Calculated properties

gas-phase ion-pair formation e⁻ + Se(NH2)(NHtBu) → Se(NHtBu)⁺ + NH2⁻ + e⁻ by r2SCAN-D4//ωB97X-D3(BJ) (remark: not checked against measurements) => thermochemical threshold energy at 0 K 9.25 eV
beta-gallium(III) oxide (C2/m, No. 12), titanium-on-gallium substitution, charge 0, spin 1/2, on the Ga site with 6 O at a mean 2.00 Å, about Cs symmetry, nucleus: O with 3 Ga at 1.86 to 2.05 Å and 1 Ti at 2.14 Å, 2.14 Å from the atom with the most spin, mean of 2 alike by r2SCAN on HSE06 geometries => quadrupole coupling eQVzz/h of ¹⁷O -2.79 MHz, net spin on the atom (in its Voronoi cell) 0.017 electrons
bare iridium (111) substrate, band of the skeletal bend at C bonded to three C and Ru (mixed with the C-C stretch of CH2 bonded to two C; skeletal bend at CH bonded to two C and Ru; the lower in wavenumber of 2 such; one mode per cell) at the reacting site after the step Ru(EtCp)2 → C14H17Ru* + H* (Ru(EtCp)2 dissociates at a C-H bond of an ethyl's CH3), 1.0 nm² cell by r2SCAN+rVV10 (remark: the product may have lower forms) => share of the named motion in the band 27 %
N3≡Si• dangling bond near the Si₃N₄/Al₀.₂₅Ga₀.₇₅N polar-face interfaces, 1.0 Å into the amorphous Si3N4 from interface 2, the N face, (000-1), of Al0.25Ga0.75N against Si3N4, total charge 0, reaction: Si-H + HCl → Si-Cl + H2 by HSE06 + transition-state theory with a kT/h prefactor (remark: one path at one site in one model; not checked against measurements) => log10 of the zero-point-corrected forward rate per second (at 125 °C) 5.4, log10 of the zero-point-corrected forward rate per second (at 400 °C) 8.7, log10 of the zero-point-corrected reverse rate per second (at 125 °C) 3.8, log10 of the zero-point-corrected reverse rate per second (at 400 °C) 7.8
β-phase ZrF₄(100), ligand transfer F* + Zn(CH3)2 → CH3* + ZnF(CH3), which hands CH3 to a top Zr atom (originally bonded to 6 F), 1.54 nm² cell by r2SCAN+rVV10 (remark: not checked against measurements) => adsorption energy before reaction (negative if bound) -0.66 eV, reaction energy (from the separated reactants to the separated products) 1.24 eV, reaction energy (from the separated reactants to the adsorbed products, before desorption) -0.72 eV, desorption energy of the gaseous product 1.96 eV
sinoite (disilicon dinitride oxide), complex formed by an aluminum-on-silicon substitution and a boron-on-silicon substitution, charge +1, spin 3/2, about C1 symmetry, nucleus: B with 1 O at 1.43 Å and 3 N at 1.54 to 1.66 Å, part of the defect, 1.59 Å from the atom with the most spin by r2SCAN on HSE06 geometries (remark: the sign means little, as η is near 1) => quadrupole coupling eQVzz/h of ¹¹B -0.84 MHz
S-covered CoSi₂(111), Si-Co-Si trilayer terminated (12.8 S per nm², starting from the bare surface), removal of one surface atom as SiS(g), 1.10 nm² cell by RPBE//r2SCAN+rVV10 (remark: not checked against measurements; a rebuilt layer, which a real surface needn't reach; an upper bound) => removal energy (at the easiest site found, with any ligands taken from the surface) 2.25 eV
polar orthorhombic (Pca21) Hf₀.₅Zr₀.₅O₂ with Lu on 6.25% of the cation sites and compensating vacancies on 1.56% of the O sites, (001) film at 0% biaxial strain, one quasi-random Hf15Zr15Lu2O63 cell, uniform polarization reversal through the tetragonal structure by PBEsol (remark: not checked against measurements) => switching barrier 46.4 meV per formula unit, energy of the reversed state relative to the start, with the dopants left in place 10.2 meV per formula unit, spontaneous polarization (half the charge switched along c) 50.0 μC/cm²
cubic ordered Mg₀.₂₅Zn₀.₇₅Se (P4̄3m, No. 215), hydrogen-on-selenium substitution, an ordered alloy by DD-RSH-CAM (remark: this method missed its lab check) => highest stable charge 1 e, lowest stable charge -1 e
bare rutile TiO₂(110), ordered monolayer of the phosphonic acid C6H6F9O3P (R-PO(OH)2 → RPO3H* + H*, R = 1H,1H,2H,2H-perfluorohexyl, H* on a surface anion), 3.49 molecules per nm², 2 per cell by r2SCAN+rVV10 on rev-vdW-DF2 geometries (remark: this kind of calculation missed its lab check; sensitive to the slab's thickness; such changes were mostly too negative; protons moved, so the layer isn't quite the equation's product) => change in work function on coating (the step in the vacuum level, with no band bending) 0.09 eV
rhombohedral indium gallium zinc oxide (R3m, No. 160), silver-on-indium substitution, ordered model, neutral, 2 unpaired electrons by PBEsol => on-site force constant of Ag (softest direction) 11.6 eV/Å², on-site force constant of Ag (intermediate direction) 17.5 eV/Å², on-site force constant of Ag (stiffest direction) 17.5 eV/Å²
O(2×2)/Ru(0001) surface with hcp-site O at 1/4 ML coverage, O atom (in a molecule with no bond to the surface; bonded to C and Si) of intact adsorbed SiMe3(OMe), coverage 0.99 per nm² by RPBE ΔSCF on r2SCAN+rVV10 geometries (remark: not checked against measurements) => core-level O 1s binding-energy shift (relative to O bonded to C and Si in gaseous SiMe3(OMe), after adding the adsorbate-free surface's work function) -0.53 eV